| Compound | Space group | Functional | Result | observed |
|---|---|---|---|---|
| Pd₅AuIn₆ | No. 65 | r²SCAN | unscreened Drude plasma energy 7.06 eV; lowest of the three principal unscreened plasma energies 6.72 eV; energy of the lowest plasmon mode 11.36 eV; plasmonic quality factor −ε_1/ε_2 at 633 nm 0.51; solar absorptance of an opaque sample 30 %; light transmittance τ_v of a 10 nm layer 33 % | - |
| SrIrGa2 | R-3m | r²SCAN | unscreened Drude plasma energy 4.76 eV; lowest of the three principal unscreened plasma energies 1.55 eV; energy of the lowest plasmon mode 13.34 eV; plasmonic quality factor −ε_1/ε_2 at 633 nm 0.56; solar absorptance of an opaque sample 44 %; light transmittance τ_v of a 10 nm layer 37 % | - |
| TiMnNi₂Ir₂Al₂ | No. 115 | r²SCAN | unscreened Drude plasma energy 4.21 eV; lowest of the three principal unscreened plasma energies 3.49 eV; energy of the lowest plasmon mode 19.23 eV; solar absorptance of an opaque sample 46 %; light transmittance τ_v of a 10 nm layer 19 %; hyperbolic spectral bandwidth Δ(ħω) 0.00 eV | - |
| Pd₄SnTe | No. 63 | r²SCAN | unscreened Drude plasma energy 3.43 eV; lowest of the three principal unscreened plasma energies 3.23 eV; energy of the lowest plasmon mode 12.92 eV; plasmonic quality factor −ε_1/ε_2 at 633 nm 0.40; solar absorptance of an opaque sample 38 %; light transmittance τ_v of a 10 nm layer 31 % | - |
| Zn | No. 166 | r²SCAN | unscreened Drude plasma energy 9.05 eV; lowest of the three principal unscreened plasma energies 8.43 eV; energy of the lowest plasmon mode 11.93 eV; plasmonic quality factor −ε_1/ε_2 at 633 nm 0.18; solar absorptance of an opaque sample 23 %; light transmittance τ_v of a 10 nm layer 6 % | Zn (P63/mmc): plasma energy 10 eV |
| Nb₂Zn₃Al | No. 166 | r²SCAN | unscreened Drude plasma energy 3.41 eV; energy of the lowest plasmon mode 17.39 eV; solar absorptance of an opaque sample 46 %; light transmittance τ_v of a 10 nm layer 23 %; hyperbolic spectral bandwidth Δ(ħω) 0.00 eV; mean imaginary part of the interband dielectric function from 800 to 2500 nm 33 | - |
| Ni₅AuGa₄ | No. 123 | r²SCAN | unscreened Drude plasma energy 6.27 eV; lowest of the three principal unscreened plasma energies 5.81 eV; energy of the lowest plasmon mode 14.31 eV; plasmonic quality factor −ε_1/ε_2 at 633 nm 0.49; solar absorptance of an opaque sample 38 %; light transmittance τ_v of a 10 nm layer 39 % | - |
| Hf2ZrIr2In3 | Amm2 | r²SCAN | unscreened Drude plasma energy 3.38 eV; lowest of the three principal unscreened plasma energies 2.16 eV; energy of the lowest plasmon mode 14.87 eV; solar absorptance of an opaque sample 41 %; light transmittance τ_v of a 10 nm layer 17 %; hyperbolic spectral bandwidth Δ(ħω) 0.07 eV | - |
| CaPd2In | P63/mmc | r²SCAN | unscreened Drude plasma energy 5.87 eV; lowest of the three principal unscreened plasma energies 4.46 eV; energy of the lowest plasmon mode 10.47 eV; plasmonic quality factor −ε_1/ε_2 at 633 nm 0.60; solar absorptance of an opaque sample 31 %; light transmittance τ_v of a 10 nm layer 43 % | - |
| ScZrNiCu | No. 216 | r²SCAN | unscreened Drude plasma energy 3.77 eV; energy of the lowest plasmon mode 13.81 eV; solar absorptance of an opaque sample 43 %; light transmittance τ_v of a 10 nm layer 35 %; mean imaginary part of the interband dielectric function from 800 to 2500 nm 30 | - |
| ScZrAu₂ | No. 6 | r²SCAN | unscreened Drude plasma energy 3.19 eV; lowest of the three principal unscreened plasma energies 2.00 eV; energy of the lowest plasmon mode 13.17 eV; plasmonic quality factor −ε_1/ε_2 at 633 nm 0.11; solar absorptance of an opaque sample 44 %; light transmittance τ_v of a 10 nm layer 30 % | - |
| YPd₈Pt₄ | No. 139 | r²SCAN | unscreened Drude plasma energy 4.08 eV; lowest of the three principal unscreened plasma energies 3.53 eV; energy of the lowest plasmon mode 8.09 eV; plasmonic quality factor −ε_1/ε_2 at 633 nm 0.49; solar absorptance of an opaque sample 30 %; light transmittance τ_v of a 10 nm layer 24 % | - |
| AgZr₆N₄ | No. 63 | r²SCAN | unscreened Drude plasma energy 2.89 eV; lowest of the three principal unscreened plasma energies 2.54 eV; energy of the lowest plasmon mode 15.32 eV; plasmonic quality factor −ε_1/ε_2 at 633 nm 0.22; solar absorptance of an opaque sample 42 %; light transmittance τ_v of a 10 nm layer 28 % | - |
| Ti₂RhCu | No. 139 | r²SCAN | unscreened Drude plasma energy 3.94 eV; lowest of the three principal unscreened plasma energies 3.80 eV; energy of the lowest plasmon mode 14.09 eV; plasmonic quality factor −ε_1/ε_2 at 633 nm 0.17; solar absorptance of an opaque sample 42 %; light transmittance τ_v of a 10 nm layer 33 % | - |
| CaCd₂ | No. 74 | r²SCAN | unscreened Drude plasma energy 4.83 eV; lowest of the three principal unscreened plasma energies 4.77 eV; energy of the lowest plasmon mode 8.43 eV; plasmonic quality factor −ε_1/ε_2 at 633 nm 0.95; solar absorptance of an opaque sample 31 %; light transmittance τ_v of a 10 nm layer 32 % | - |
| Ti₄NiRh | No. 123 | r²SCAN | unscreened Drude plasma energy 3.87 eV; lowest of the three principal unscreened plasma energies 2.94 eV; energy of the lowest plasmon mode 11.60 eV; solar absorptance of an opaque sample 39 %; light transmittance τ_v of a 10 nm layer 17 %; hyperbolic spectral bandwidth Δ(ħω) 0.00 eV | - |